First-principles data

When CaTiO3 (perovskite, 8 f.u. cell, 1 Sr in place of Ca, 1 Zr in place of Ti) (P1, one SQS, σ_ij = 0, pseudocubic frame with a ≤ b ≤ c) is calculated with DFT (LDA) (remark: not checked against measurements), the a is 3.795 Å, the b-axis length is 3.807 Å, the cell length c is 3.813 Å and the V/Z is 55.08 Å³.

When a substitutional aluminum impurity at the yttrium site adjacent to a substitutional aluminum impurity at the yttrium site in cubic yttrium oxide (charge +1, spin 1/2, on the Y site with 6 O at a mean 2.28 Å and the Y site with 6 O at a mean 2.28 Å, about C1 symmetry, nucleus: Y with 6 O at 2.24 to 2.34 Å, 3.83 Å from the atom with the most spin) is calculated with DFT-HSE06 (remark: a lower, rearranged state exists), the local spin population from Voronoi analysis is -0.001 electrons, the spin-up minus spin-down p occupation in the atom's PAW sphere is -0.001 electrons and the d-projected spin magnetization within the atom's PAW sphere is -0.001 electrons.

We ran HISS on gallium at a substitutional site adjacent to sulfur at a substitutional site in germanium-I (μ_tot(q = +1) = 0 μB, μ_tot(q = 0) = 1 μB) (remark: such barriers missed their lab check, and real ones can be far lower) and found that its ΔE_b for e⁻ capture (Marcus), initial charge state +1 is 0.22 eV.

When Hf on Al's site next to a vacancy of O in alpha-Al2O3 (R-3c) (charge -2, spin 1/2, about C1 symmetry) is calculated with r2SCAN on HSE06 geometries, the sum of Al atomic spin populations is 0.30 electrons, the sum of Hf atomic spin populations is 0.43 electrons and the sum of O atomic spin populations is 0.27 electrons.

We ran r2SCAN on r2SCAN+rVV10 geometries on the reaction Al-N + CH3OH → Al-OCH3 + H-N of one molecule with one Al-N bond in non-crystalline AlN (for one 1.89 Å Al–N linkage taken as typical, its attacked Al having 4 bonds to N and its outgoing N bridging 4 Al at 100°, 121° and 122° to the linkage) (remark: the same calculation in r2SCAN+rVV10 missed its lab check on reaction energies; a learned potential made the glass; other bonds change too; the search is unsure in glasses with a metal; the molecule falls apart with no barrier; the attacked bond doesn't fully break) and found that its reaction energy relative to the gas-phase molecule and the pristine glass (negative = exothermic) is 5.64 eV.

We ran DD-PBE0 on HSE06 geometries on a substitutional aluminum impurity at the hafnium site adjacent to a substitutional nitrogen impurity at the oxygen site in polar orthorhombic hafnium oxide (Pca2_1) (charge +1, spin 1/2, on the O site with 3 Hf at a mean 2.10 Å, about C1 symmetry, nucleus: Hf with 6 O at 2.03 to 2.20 Å and 1 N at 2.34 Å, 2.34 Å from the atom with the most spin) (remark: the electron may be partly the host's own) and found that its local spin population from Voronoi analysis is -0.008 electrons.

We ran LAK on r2SCAN geometries on an O atom (bonded to 2 Ga and 1 Zn; 3.69 Å from the defect) at interstitial H (charge +1; as a hydroxyl; nearest metals Ga at 2.3 Å, Ga at 2.4 Å, Ga at 2.6 Å, Zn at 2.6 Å and Ga at 3.1 Å) in amorphous Ga-Zn-O with Ga:Zn = 5:1 (remark: such values missed their lab check; a learned potential made the glass) and found that its C_Q (e²qQ/h) of ¹⁷O is 4.85 MHz.

When the aqueous cleavage of the Ti-O bond of Ti(OH)2F-OTi(OH)3 (a cluster model of TiO2) by F⁻ (3 further explicit waters, etchant at 1 mol/L, an alternative to the lowest path found, a path on which the metal first binds the new group) is calculated with r2SCAN-D4/SMD//B3LYP-D4 (remark: this method missed its lab check; the metal has fewer neighbors than in many solids, so may react far more easily than its film; the metal may hold too few waters; ωB97M-V's barriers on metals are below measured ones; forms with a further bridge, which can be much lower, were left out), the Gibbs energy of activation at 25 °C taken as the largest increase from the reactants or any preceding minimum is 51.2 kJ/mol.

We ran r2SCAN+rVV10 on a bilayer of ZrSSe (Se-Zr-S from the bottom) on GaSe sliding from AbbA BaC to AbbA CbA stacking (stacking written from the bottom layer up, anion sites capitalized, lattice mismatch fully accommodated by strain) (remark: not checked against measurements) and found that its interlayer binding energy (in AbbA CbA stacking) is 16.40 meV/Å², its sliding barrier out of AbbA CbA stacking is 21.03 meV per unit cell, its sliding barrier per area (out of AbbA CbA stacking) is 1.734 meV/Å² and its barrier for layer sliding away from the AbbA BaC registry is 8.21 meV per unit cell.

We ran CCSD(T)//ωB97X-D3(BJ) on the gas-phase ion-pair formation e⁻ + Ir(CO)(PMe3) → Ir(PMe3)⁻ + CO⁺ + e⁻ (remark: not checked against measurements; includes a large, rough spin-orbit shift; a ground state's spin is unsure) and found that its thermodynamic energy threshold E_thr at 0 K is 15.79 eV.

When Sb substituted at the Ti position in non-crystalline Ti35Al15N50 (average over sites) is calculated with PBEsol on r2SCAN geometries (remark: not checked against measurements; a learned potential made the glass; some hops don't start from their lowest state; only 1 site gave a value; sites were chosen for an easy hop of the host's atom), the solute–vacancy binding energy for an adjacent Ti vacancy (positive = attraction) is 0.33 eV and the vacancy-assisted diffusion activation energy measured from the Ti self-diffusion value (difference of migration barriers, less the binding to the vacancy) is -0.68 eV.

We ran LAK with a full core hole on r2SCAN geometries on an O atom (neighbours Zn at 1.91 Å (which has 4 O), Zn at 1.91 Å (4 O), In at 2.05 Å (6 O)) in amorphous In-Zn oxide (In:Zn = 1:3) (defect-free, quenched sample 6, 1 eV broadening, energy scale calibrated to ZnO's measured peak) (remark: not checked against measurements; a learned potential made the glass) and found that its O K-edge absorption intensity at the top of peak 1 of 2 (as a cross section) is 0.61 Mb and its cross section at the 2nd of 2 maxima in the O K-edge NEXAFS is 0.85 Mb.

We ran DFT-HSE06 on a substitutional carbon impurity at the nitrogen site adjacent to an oxygen antisite on the nitrogen site in sinoite (disilicon dinitride oxide) (charge +1, spin 1/2, about C1 symmetry, nucleus: O with 2 Si at 1.61 to 1.63 Å, 2.76 Å from the atom with the most spin) and found that its ¹⁷O A-tensor eigenvalue of smallest magnitude is -14.6 MHz, its ¹⁷O A-tensor eigenvalue of intermediate magnitude is -14.7 MHz, its principal component of A(¹⁷O) with the largest absolute value is -24.5 MHz and its core-polarisation term of the isotropic ¹⁷O HFCC is 2.20 MHz.

We ran LAK with a full core hole on r2SCAN geometries on an O atom (of a hydroxyl; neighbours Zn at 1.96 Å (which has 4 O), Zn at 2.02 Å (4 O), Zn at 2.27 Å (4 O); H at 0.990 Å; 0.99 Å from the defect) at interstitial H (charge +1; as a hydroxyl; nearest metals Zn at 2.3 Å, Zn at 2.5 Å, Ga at 2.6 Å, Zn at 2.8 Å and Ga at 2.9 Å) in amorphous Ga-Zn-O with Ga:Zn = 1:2 (1 eV smearing, energy calibration from the experimental ZnO peak position) (remark: such values missed their lab check; a learned potential made the glass; includes a lasting rearrangement of the glass) and found that its X-ray absorption onset E_onset at the O K edge (0.25 Mb criterion) is 533.53 eV, its spectral centroid E_c of the oxygen K-edge absorption in the range 528 to 548 eV is 539.41 eV, its position of the 1st of 2 absorption peaks at the O K edge is 536.4 eV and its position of the 2nd of 2 oxygen K-edge absorption peaks is 539.3 eV.

When Mg substituting for Al at the Σ3 (111)[1-10] symmetric tilt grain boundary in CsCl-type NiAl (7.04 solute atoms per nm²) is calculated with DFT-r2SCAN, the minimum Mg-Ni distance is 2.66 Å, the minimum Mg-Al distance is 2.99 Å, the Q_Bader of solute Mg is 1.60 e and the additional expansion perpendicular to the boundary plane vs. the clean boundary is 0.22 Å.

We ran PBEsol on rescaled r2SCAN geometries on a suspended (111)-oriented film, 1.96 nm in thickness, of Al2Sc (Fd-3m) (slab of 17 atomic planes cleaved to leave Al 1.64 Å above the underlying Sc plane on each face, conduction along [10-1] at 300 K) (remark: not checked against measurements) and found that its width-normalised ballistic conductance for a chemical potential shift of -0.2 eV is 13.6 G₀/nm, its width-normalised ballistic conductance for a chemical potential shift of -0.1 eV is 12.3 G₀/nm, its width-normalised ballistic conductance for a chemical potential shift of +0.1 eV is 9.26 G₀/nm and its width-normalised ballistic conductance for a chemical potential shift of +0.2 eV is 8.78 G₀/nm.

When the dissociation step H2(a) → 2 H(a) over Ir(211) with a Cp ligand density of 2.2 nm⁻² (lateral cell area: 1.82 nm²) is calculated with RPBE//rev-vdW-DF2 (remark: any barrier to entering the layer is left out; the saddle is mainly another motion than the bond's breaking), the TS energy vs. gas-phase reactant is 0.21 eV.

We ran binary-encounter-Bethe (BEB) theory on G0W0 levels//ωB97X-D3(BJ) on gaseous NiO (name: nickel monoxide) (remark: not checked against measurements) and found that its total ionisation cross section σ_ion for 10 eV electrons is 0.0561 Å², its total ionisation cross section σ_ion for 12 eV electrons is 0.425 Å², its total ionisation cross section σ_ion for 15 eV electrons is 1.15 Å², its total ionisation cross section σ_ion for 20 eV electrons is 2.22 Å², its total ionisation cross section σ_ion for 30 eV electrons is 3.66 Å² and its total ionisation cross section σ_ion for 50 eV electrons is 5.10 Å².

When O interstitial in amorphous In-Zn-O (In:Zn = 1:2) (at a site where it rests at charge 0 as a peroxide ion, with O bonded to Zn at 1.97 Å, Zn at 2.08 Å, and O bonded to In at 2.13 Å, In at 2.23 Å, Zn at 2.42 Å, Fermi level at the conduction band minimum, against ½O2) is calculated with DD-PBE0 (remark: a learned potential made the glass; not checked against measurements, and a related check on crystals missed; one site in one model; includes a lasting rearrangement of the glass), the formation energy in charge state -2 is -0.60 eV.

We ran HSE06 on r2SCAN geometries on Mg-doped InAlP2 (P-4m2, 6.25% of In sites substituted, 6.8×10²⁰ cm⁻³) (ordered alloy supercell, periodic charge-neutral doping, pristine r2SCAN lattice constants, SOC not included) (remark: not checked against measurements) and found that its E_V − E_F is 0.220 eV and its depth of the Fermi level below the CBM is 2.471 eV.

We ran DFT-r2SCAN on 4H-SiC (P63mc) with S on 6.25% of the C sites (3.0×10²¹ cm⁻³) (periodic array of neutral dopants, site beside 4 Si (hexagonal), at the undoped r2SCAN lattice, site symmetry 3m, no spin-orbit coupling) (remark: not checked against measurements; the structure may be peculiar to so small a cell; another form is close in energy, and other methods may prefer it; one dopant per cell can't show mixed charge states) and found that its number of itinerant carriers in the host bands per dopant is 0.00.

We ran HISS on a Ga vacancy near the HfO2/GaN(0001) interface (1.6 Å into GaN from interface 2, N-face GaN (000-1) / HfO2, 4-fold N coordination) (remark: one site in one model; a metastable level in HSE06; includes a wider rearrangement of the stack; not converged with the cell's size; the same calculation in HSE06 missed its lab check) and found that its trap energy E_T − E_V for the +3/+2 transition, with respect to the GaN valence band is 1.15 eV, its trap energy E_T − E_V for the 0/-3 transition, with respect to the GaN valence band is 2.90 eV, its trap energy E_T − E_V for the -1/-2 transition, with respect to the GaN valence band is 3.98 eV and its trap energy E_T − E_V for the -2/-3 transition, with respect to the GaN valence band is 1.95 eV.

We ran DFT-r2SCAN on germanium-doped diamond (Fd-3m, 1.56% of C sites substituted, 2.8×10²¹ cm⁻³) (ordered neutral dopants, r2SCAN lattice parameters of the pristine host, site symmetry -43m) (remark: not checked against measurements) and found that its avg. NN bond length at the Ge atom is 1.763 Å, its magnitude of the Ge off-centring from the lattice site is 0.00 Å and its mean undoped-host bond length at the substitution site is 1.541 Å.

When a substitutional lanthanum impurity at the zirconium site adjacent to a substitutional strontium impurity at the hafnium site in HZO (HfZrO4) (Pc) (polar orthorhombic phase, alternating Hf/Zr (001) layers, charge state 0, S = 1/2, approximately C1 symmetry) is calculated with PBEsol on HSE06 geometries (remark: the defect's images may have set the spin's place), the sum of Hf atomic spin populations is -0.01 electrons, the sum of La atomic spin populations is 0.01 electrons, the sum of O atomic spin populations is 1.02 electrons, the sum of Sr atomic spin populations is 0.00 electrons and the sum of Zr atomic spin populations is -0.02 electrons.

When an ordered monolayer of the phosphonic acid C12H27O3P (R-PO(OH)2 → RPO3* + H2, R = dodecyl) on pristine (111) facet of Al is calculated with rev-vdW-DF2 (remark: not checked against measurements; a thicker slab binds a little more weakly; a small difference, which magnifies errors; at one density or more, the molecules pull a cation off the surface, and may etch it), the reaction energy ΔE_r per molecule inserted into the monolayer (from 4.15 to 4.84 molecules/nm², negative if downhill) is -8.9 eV.

We ran DFT-HSE06 on a substitutional hafnium impurity at the silicon site adjacent to a substitutional magnesium impurity at the silicon site in β-silicon nitride (μ_tot(q = 0) = 0 μB, μ_tot(q = -1) = 1 μB) (remark: one vibration describes it poorly; such values missed their lab check) and found that its effective phonon energy at charge 0, 0/-1 configuration coordinate is 86 meV, its mean number of phonons emitted (Huang–Rhys factor) on relaxing in charge state -1 from the charge 0 geometry is 100, its effective phonon energy at charge -1, 0/-1 configuration coordinate is 32 meV and its 0 K emission peak width (FWHM) for capture of a CBM electron by the 0 charge state is 0.61 eV.

When iridium diffusing by the vacancy mechanism in platinum dialuminide (PtAl2) (Fm-3m) (replacing aluminum, with an aluminum-site vacancy as its partner) is calculated with optB86b-vdW on r2SCAN geometries (remark: not checked against measurements), the impurity–vacancy binding energy (positive if attractive) is 0.95 eV.

We ran transition-state theory with Eckart tunneling on ωB97M-V//ωB97X-D3(BJ) on the gas-phase reaction CoCp2 + SiCl(OSiH3)3 → CoCpCl + Si(OSiH3)3(cyclo[CHCHCHCHCH]) (second reactant: a molecular model of a chloride; surface modeled: silica) (remark: not checked against measurements; needs a change of spin, so may be far slower; another path, which needs no crossing of spins, may set the rate) and found that its log10 of the reaction efficiency per collision at 100 °C in the high-pressure limit, quartet path is -24.4, its log10 of the reaction efficiency per collision at 200 °C in the high-pressure limit, quartet path is -20.7, its log10 of the reaction efficiency per collision at 300 °C in the high-pressure limit, quartet path is -18.2 and its log10 of the reaction efficiency per collision at 400 °C in the high-pressure limit, quartet path is -16.4.

We ran LAK on r2SCAN geometries on an O atom (bonded to 3 In and 1 Zn; 2.61 Å from the defect) at interstitial H (charge -1; as H on metal; nearest metals Zn at 1.7 Å, In at 2.1 Å, In at 2.2 Å, In at 3.0 Å and In at 3.0 Å) in amorphous In-Zn-O with In:Zn = 2:1 (remark: such values missed their lab check; a learned potential made the glass; usually not the lowest form at this charge) and found that its C_Q (e²qQ/h) of ¹⁷O is -2.90 MHz.

We ran r2SCAN+rVV10 on the etch step (*Si)SiCl3 → *SiCl + SiCl2(g) (SiCl2 leaving; once the site has reacted with 2 HCl) on Si0.5Ge0.5(100)(2×1) with two Cl per dimer (one on each atom) (the Si atom with initial neighbours Cl 2.04 Å, Cl 2.04 Å, Cl 2.04 Å, Si 2.38 Å, cleaving both its 2.04 Å and its 2.38 Å bond, 1.22 nm² slab cell) (remark: includes the strain of a crowded layer; may include the relief of strain in an etched pit; one random arrangement of the alloy) and found that its dipole moment change Δμ_z per cell (z pointing out of the surface, after minus before the step, any volatile product removed) is -0.03 e Å.

We ran HSE06 (partly with r2SCAN force constants) + T-matrix and Boltzmann transport on an interstitial platinum atom in beta-silicon carbide (charge +2, defect conc. 1E20 cm-3, w/o free-carrier scattering) (remark: the same calculation in r2SCAN missed its lab check on dopants that give free carriers; the defect's scattering is probably a little low; from a small supercell, whose images affect the defect strongly) and found that its average phonon-defect scattering rate at 2 THz due to force-constant changes only is 0.29 ns⁻¹, its average phonon-defect scattering rate at 3 THz due to force-constant changes only is 1.7 ns⁻¹, its average phonon-defect scattering rate at 4 THz due to force-constant changes only is 7.0 ns⁻¹, its average phonon-defect scattering rate at 6 THz due to force-constant changes only is 72 ns⁻¹, its average phonon-defect scattering rate at 8 THz due to force-constant changes only is 190 ns⁻¹ and its average phonon-defect scattering rate at 12 THz due to force-constant changes only is 140 ns⁻¹.

We ran ωB97X-D3(BJ) on the transition state of the gas-phase reaction MoO2(acac)2 + SiH(NH2)3 → MoH(O)(OSi(NH2)3)(acac)2 (singlet path; second reactant: a molecular model of a hydride on nitride; surface modeled: silicon nitride; acac: acetylacetonate) and found that its r_Si–H (breaking bond) is 1.56 Å, its Si–H Mayer BO (bond being broken) is 0.56, its distance between the Mo and H atoms of the bond being made is 1.91 Å, its Mayer bond order of the incipient Mo···H bond is 0.39, its distance between the Si and O atoms of the bond being made is 2.15 Å and its Mayer bond order of the incipient Si···O bond is 0.36.